Relaxed structures from a DFT study of the etch step (*NH)SiF3 + HCl(g) → *NH2 + SiClF3(g) (HCl breaking the last Si-N back bond) on α-cristobalite SiO2(101) with 4.9 single silanols per nm²

They can include metastable forms, forms that only their symmetry keeps from distorting, and reference structures, such as a clean host or a free molecule. Many lattices were held, and may come from another functional. Learned potentials proposed many of the starting structures, and made any amorphous part.

A slab (3 F, 16 H, 1 N, 63 O and 33 Si atoms), relaxed in r2SCAN+rVV10 with the first 40 atoms held:
116
Lattice="12.8567 0 0 -2.0524 12.6918 0 0 0 27.5" pbc="T T F"
H 7.08 2.814 6
H 3.353 5.987 6
H -0.375 9.16 6
H 8.755 12.333 6
H 1.73 0.184 6.474
H 10.859 3.357 6.474
H 7.132 6.53 6.474
H 3.405 9.703 6.474
O 5.86 1.102 7.332
O 2.133 4.275 7.332
O 11.262 7.448 7.332
O 7.535 10.621 7.332
Si 6.589 2.542 7.355
Si 2.862 5.715 7.355
Si -0.866 8.888 7.355
Si 8.264 12.061 7.355
Si 2.254 0.295 7.843
O 9.267 0.518 7.773
Si 11.383 3.467 7.843
O 5.539 3.691 7.773
Si 7.656 6.64 7.843
O 1.812 6.864 7.773
Si 3.929 9.813 7.843
O 10.941 10.037 7.773
O 0 2.816 7.898
O 9.129 5.989 7.898
O 5.402 9.162 7.898
O 1.675 12.335 7.898
Si 5.232 0.017 8.345
O 2.383 1.84 8.29
Si 1.505 3.19 8.345
O 11.512 5.013 8.29
Si 10.634 6.363 8.345
O 7.785 8.186 8.29
Si 6.907 9.536 8.345
O 4.058 11.358 8.29
O 7.806 2.577 8.414
O 4.078 5.75 8.414
O 0.351 8.923 8.414
O 9.481 12.096 8.414
Si 9.107 1.72 8.854
O 10.409 2.676 8.864
Si 5.379 4.893 8.852
O 6.681 5.849 8.865
Si 1.651 8.066 8.855
O 2.954 9.022 8.867
Si 10.775 11.237 8.85
O -0.773 12.187 8.868
O 5.234 0.633 9.838
O 1.533 3.83 9.824
O 10.672 7.012 9.819
O 6.931 10.181 9.823
O 10.529 10.656 10.336
O 8.931 1.15 10.356
O 5.194 4.318 10.351
O 1.464 7.496 10.357
O 0.118 2.131 11.24
O 9.214 5.331 11.208
O 5.455 8.533 11.233
Si 4.596 0.424 11.305
Si 0.87 3.567 11.267
Si 9.994 6.75 11.253
Si 6.265 9.936 11.266
O 1.737 11.71 11.331
O 3.599 1.649 11.639
O -0.171 4.758 11.598
O 8.965 7.947 11.587
O 5.265 11.153 11.616
Si 9.42 1.367 11.887
Si 5.68 4.545 11.881
Si 1.93 7.688 11.898
Si 11.045 10.83 11.859
O -0.343 10.179 12.001
O 10.889 0.752 12.134
O 7.15 3.93 12.129
O 3.41 7.095 12.142
O 5.803 6.115 12.24
O 9.535 2.933 12.266
O 2.024 9.248 12.314
O -1.662 12.388 12.26
O 5.786 0.455 12.401
Si 12.445 1.093 12.378
O 2.025 3.615 12.398
Si 8.698 4.309 12.363
O 11.15 6.763 12.386
Si 4.956 7.483 12.371
O 7.426 9.935 12.393
Si 1.167 10.616 12.38
Si -0.393 5.887 12.742
Si 8.739 9.058 12.746
O 8.366 0.595 12.84
Si 3.36 2.783 12.777
O 4.629 3.784 12.845
O 0.885 6.875 12.832
O 10.017 10.047 12.837
Si 5.049 12.277 12.762
O -0.169 1.772 13.84
O 8.926 5.021 13.814
O 5.195 8.162 13.836
O 1.287 11.314 13.842
H 0.735 1.717 14.183
O 3.011 2.121 14.216
H 9.828 4.964 14.163
O -0.754 5.172 14.161
H 6.101 8.104 14.173
O 8.387 8.317 14.153
H 5.078 10.484 14.231
N 4.79 11.462 14.246
H -0.36 4.311 14.34
H 8.722 7.419 14.274
H 3.657 1.527 14.618
H 1.315 10.755 14.624
F 5.277 0.609 15.388
Si 3.986 11.935 15.632
F 2.924 10.865 16.107
F 4.918 12.166 16.876

A slab (17 H, 1 N, 63 O and 32 Si atoms), relaxed in r2SCAN+rVV10 with the first 40 atoms held:
113
Lattice="12.8567 0 0 -2.0524 12.6918 0 0 0 27.5" pbc="T T F"
H 7.08 2.814 6
H 3.353 5.987 6
H -0.375 9.16 6
H 8.755 12.333 6
H 1.73 0.184 6.474
H 10.859 3.357 6.474
H 7.132 6.53 6.474
H 3.405 9.703 6.474
O 5.86 1.102 7.332
O 2.133 4.275 7.332
O 11.262 7.448 7.332
O 7.535 10.621 7.332
Si 6.589 2.542 7.355
Si 2.862 5.715 7.355
Si -0.866 8.888 7.355
Si 8.264 12.061 7.355
Si 2.254 0.295 7.843
O 9.267 0.518 7.773
Si 11.383 3.467 7.843
O 5.539 3.691 7.773
Si 7.656 6.64 7.843
O 1.812 6.864 7.773
Si 3.929 9.813 7.843
O 10.941 10.037 7.773
O 0 2.816 7.898
O 9.129 5.989 7.898
O 5.402 9.162 7.898
O 1.675 12.335 7.898
Si 5.232 0.017 8.345
O 2.383 1.84 8.29
Si 1.505 3.19 8.345
O 11.512 5.013 8.29
Si 10.634 6.363 8.345
O 7.785 8.186 8.29
Si 6.907 9.536 8.345
O 4.058 11.358 8.29
O 7.806 2.577 8.414
O 4.078 5.75 8.414
O 0.351 8.923 8.414
O 9.481 12.096 8.414
Si 9.104 1.719 8.854
O 10.408 2.674 8.865
Si 5.378 4.891 8.854
O 6.68 5.848 8.866
Si 1.651 8.065 8.854
O 2.955 9.02 8.866
Si 10.782 11.239 8.855
O -0.773 12.196 8.866
O 5.257 0.674 9.813
O 1.526 3.83 9.825
O 10.654 7.003 9.825
O 6.903 10.18 9.826
O 8.908 1.145 10.353
O 5.182 4.312 10.351
O 1.456 7.493 10.354
O 10.601 10.671 10.359
Si 4.578 0.426 11.248
O 0.039 2.182 11.232
O 9.168 5.358 11.238
O 1.754 11.691 11.218
Si 0.84 3.592 11.26
Si 9.968 6.768 11.261
O 5.463 8.513 11.256
Si 6.238 9.937 11.273
O 3.54 1.622 11.565
O -0.168 4.811 11.584
O 8.962 7.988 11.585
O 5.207 11.132 11.629
Si 9.367 1.368 11.892
Si 5.639 4.52 11.892
Si 1.917 7.711 11.894
Si 11.061 10.892 11.899
O 10.837 0.759 12.154
O 7.114 3.921 12.154
O 3.386 7.098 12.152
O -0.318 10.308 12.173
O 9.492 2.936 12.257
O 5.753 6.086 12.267
O 2.039 9.277 12.265
O -1.696 12.461 12.272
O 5.744 0.477 12.366
Si 12.382 1.148 12.38
O 1.993 3.598 12.398
Si 8.659 4.314 12.378
O 11.122 6.781 12.396
Si 4.935 7.471 12.39
O 7.413 9.972 12.387
Si 1.237 10.673 12.381
Si 3.315 2.726 12.733
Si -0.407 5.922 12.741
Si 8.731 9.104 12.74
O 8.311 0.59 12.841
O 4.583 3.728 12.831
O 0.856 6.929 12.835
O 10.005 10.098 12.837
Si 4.988 12.274 12.763
O -0.241 1.847 13.837
O 8.895 4.999 13.84
O 1.522 11.382 13.822
O 5.165 8.143 13.856
O 2.985 1.966 14.137
H 2.464 11.357 14.093
H 3.28 1.048 14.217
H 0.664 1.798 14.176
H 9.806 4.962 14.169
O -0.75 5.182 14.152
H 6.08 8.138 14.174
O 8.378 8.374 14.153
N 4.601 11.479 14.227
H -0.397 4.294 14.285
H 8.75 7.497 14.306
H 4.892 10.51 14.311
H 4.76 11.959 15.104

A slab (1 Cl, 3 F, 17 H, 1 N, 63 O and 33 Si atoms), relaxed in r2SCAN+rVV10 with the first 40 atoms held:
118
Lattice="12.8567 0 0 -2.0524 12.6918 0 0 0 27.5" pbc="T T F"
H 7.08 2.814 6
H 3.353 5.987 6
H -0.375 9.16 6
H 8.755 12.333 6
H 1.73 0.184 6.474
H 10.859 3.357 6.474
H 7.132 6.53 6.474
H 3.405 9.703 6.474
O 5.86 1.102 7.332
O 2.133 4.275 7.332
O 11.262 7.448 7.332
O 7.535 10.621 7.332
Si 6.589 2.542 7.355
Si 2.862 5.715 7.355
Si -0.866 8.888 7.355
Si 8.264 12.061 7.355
Si 2.254 0.295 7.843
O 9.267 0.518 7.773
Si 11.383 3.467 7.843
O 5.539 3.691 7.773
Si 7.656 6.64 7.843
O 1.812 6.864 7.773
Si 3.929 9.813 7.843
O 10.941 10.037 7.773
O 0 2.816 7.898
O 9.129 5.989 7.898
O 5.402 9.162 7.898
O 1.675 12.335 7.898
Si 5.232 0.017 8.345
O 2.383 1.84 8.29
Si 1.505 3.19 8.345
O 11.512 5.013 8.29
Si 10.634 6.363 8.345
O 7.785 8.186 8.29
Si 6.907 9.536 8.345
O 4.058 11.358 8.29
O 7.806 2.577 8.414
O 4.078 5.75 8.414
O 0.351 8.923 8.414
O 9.481 12.096 8.414
Si 9.109 1.722 8.848
O 10.409 2.678 8.863
Si 5.378 4.892 8.853
O 6.679 5.851 8.865
Si 1.647 8.065 8.85
O 2.955 9.017 8.869
Si 10.778 11.238 8.852
O -0.772 12.19 8.866
O 5.257 0.624 9.842
O 1.539 3.84 9.819
O 10.67 7.02 9.814
O 6.909 10.145 9.843
O 8.939 1.152 10.347
O 1.419 7.48 10.339
O 10.555 10.67 10.346
O 5.193 4.315 10.352
O 0.131 2.136 11.224
O 9.166 5.376 11.194
Si 9.977 6.777 11.245
Si 4.6 0.395 11.296
Si 0.876 3.574 11.261
O 5.429 8.561 11.343
Si 6.261 9.955 11.307
O 1.728 11.689 11.295
O 3.6 1.624 11.614
O -0.17 4.758 11.594
O 8.974 7.995 11.574
O 5.292 11.205 11.63
Si 9.44 1.406 11.867
Si 5.674 4.53 11.886
Si 1.896 7.661 11.873
Si 11.059 10.853 11.875
O -0.334 10.196 12.048
O 10.899 0.774 12.122
O 7.149 3.927 12.132
O 3.367 7.025 12.07
O 9.564 2.979 12.214
O 5.778 6.104 12.25
Si 8.694 4.332 12.348
O 2.037 9.223 12.272
O -1.645 12.413 12.271
O 5.747 0.397 12.438
Si 12.453 1.114 12.373
O 2.039 3.616 12.386
O 11.13 6.756 12.38
Si 4.889 7.441 12.379
O 7.423 9.94 12.433
Si 1.195 10.6 12.369
Si -0.416 5.879 12.74
O 8.369 0.675 12.824
Si 3.357 2.753 12.753
O 4.628 3.75 12.843
O 0.856 6.877 12.832
Si 8.756 9.077 12.766
O 10.016 10.088 12.843
Si 5.083 12.33 12.789
O -0.174 1.821 13.825
O 8.926 5.031 13.803
O 1.416 11.276 13.836
O 4.938 8.019 13.91
H 0.727 1.769 14.177
O 2.995 2.044 14.175
H 9.828 4.978 14.153
O -0.78 5.151 14.15
H 8.726 7.389 14.243
O 8.474 8.317 14.168
H -0.422 4.268 14.302
H 5.779 8.286 14.311
N 4.953 11.642 14.345
H 3.447 1.221 14.392
H 1.581 10.649 14.557
H 4.021 11.306 14.578
H 3.727 8.616 14.904
F 7.54 11.774 15.001
Si 6.135 11.264 15.478
F 6.255 9.702 15.711
Cl 2.865 9.124 15.779
F 5.829 11.871 16.894

A slab (3 F, 16 H, 1 N, 63 O and 33 Si atoms), relaxed in r2SCAN+rVV10 with the first 40 atoms held:
116
Lattice="12.8567 0 0 -2.0524 12.6918 0 0 0 27.5" pbc="T T F"
H 7.08 2.814 6
H 3.353 5.987 6
H -0.375 9.16 6
H 8.755 12.333 6
H 1.73 0.184 6.474
H 10.859 3.357 6.474
H 7.132 6.53 6.474
H 3.405 9.703 6.474
O 5.86 1.102 7.332
O 2.133 4.275 7.332
O 11.262 7.448 7.332
O 7.535 10.621 7.332
Si 6.589 2.542 7.355
Si 2.862 5.715 7.355
Si -0.866 8.888 7.355
Si 8.264 12.061 7.355
Si 2.254 0.295 7.843
O 9.267 0.518 7.773
Si 11.383 3.467 7.843
O 5.539 3.691 7.773
Si 7.656 6.64 7.843
O 1.812 6.864 7.773
Si 3.929 9.813 7.843
O 10.941 10.037 7.773
O 0 2.816 7.898
O 9.129 5.989 7.898
O 5.402 9.162 7.898
O 1.675 12.335 7.898
Si 5.232 0.017 8.345
O 2.383 1.84 8.29
Si 1.505 3.19 8.345
O 11.512 5.013 8.29
Si 10.634 6.363 8.345
O 7.785 8.186 8.29
Si 6.907 9.536 8.345
O 4.058 11.358 8.29
O 7.806 2.577 8.414
O 4.078 5.75 8.414
O 0.351 8.923 8.414
O 9.481 12.096 8.414
Si 9.109 1.722 8.849
O 10.41 2.678 8.864
Si 5.378 4.893 8.854
O 6.68 5.849 8.864
Si 1.646 8.063 8.85
O 2.952 9.017 8.869
Si 10.779 11.238 8.851
O -0.772 12.19 8.867
O 5.251 0.621 9.844
O 1.542 3.839 9.819
O 10.668 7.022 9.814
O 6.918 10.146 9.842
O 1.401 7.48 10.335
O 10.563 10.667 10.345
O 8.942 1.156 10.352
O 5.196 4.316 10.353
O 0.136 2.133 11.221
O 9.184 5.37 11.2
Si 9.986 6.777 11.249
Si 4.607 0.397 11.303
Si 0.879 3.572 11.259
O 5.437 8.553 11.328
Si 6.264 9.943 11.303
O 1.751 11.681 11.327
O 3.604 1.621 11.628
O -0.171 4.751 11.595
O 8.979 7.99 11.587
O 5.297 11.202 11.615
Si 9.444 1.403 11.873
Si 5.68 4.544 11.885
Si 1.91 7.644 11.862
Si 11.057 10.853 11.875
O 3.38 7.008 12.011
O 10.905 0.774 12.128
O 7.153 3.93 12.129
O -0.338 10.191 12.069
O 9.563 2.974 12.229
O 5.789 6.112 12.253
O 2.033 9.205 12.274
O -1.638 12.413 12.268
O 5.762 0.403 12.437
Si 12.46 1.114 12.372
O 2.039 3.611 12.388
Si 8.697 4.332 12.352
O 11.146 6.762 12.377
Si 4.887 7.45 12.389
O 7.425 9.937 12.432
Si 1.197 10.581 12.372
Si -0.407 5.877 12.738
O 8.38 0.661 12.833
Si 3.366 2.763 12.754
O 4.637 3.756 12.841
O 0.876 6.861 12.832
Si 8.757 9.077 12.773
O 10.013 10.098 12.846
Si 5.092 12.319 12.778
O -0.159 1.814 13.826
O 8.924 5.034 13.807
O 4.87 8.032 13.894
O 1.416 11.255 13.85
H 0.752 1.788 14.156
O 3.006 2.068 14.186
H 9.829 4.994 14.152
O -0.776 5.156 14.151
H 8.672 7.379 14.231
O 8.516 8.331 14.189
H -0.419 4.272 14.306
N 4.937 11.612 14.324
H 3.526 1.299 14.444
H 5.675 8.299 14.351
H 4.015 11.216 14.489
H 1.093 10.751 14.603
F 7.511 11.76 15.038
Si 6.094 11.261 15.489
F 6.193 9.709 15.778
F 5.754 11.911 16.88
